DFT results

Within r²SCAN+rVV10, Ga₂CaAsPO₇ (#146) (remark: doubtful: it includes the strain energy of another functional's geometry) is found to have a ΔE_mix vs. R32 CaGa₂As₂O₇ and R32 CaGa₂P₂O₇ of 0.317 meV/atom.